DFT results

According to r2SCAN+rVV10, the band of the O-H stretch of hydrogen-bonded OH bonded to Hf and Si (one mode per cell) at the reacting site before the step O-H* + O-HfBr3* → (O)2HfBr2* + HBr (earlier: HfBr4 binds at O-H and loses Br as HBr) on amorphous SiO₂ with 4.1 OH/nm² (1.5 nm² supercell) (remark: such values missed their lab check in r2SCAN+rVV10; one small patch, and a learned potential made the glass; rough for a hydrogen-bonded group) has a ν_anh (Morse estimate) of 3239 cm⁻¹.